First-principles data

## AlBe2N4P (Pmn2_1)
r²SCAN+rVV10 results
formation energy: -1.36 eV/atom

## Ag2GeS4Sr (I222)
HSE06+D3 results
formation energy: -0.89 eV/atom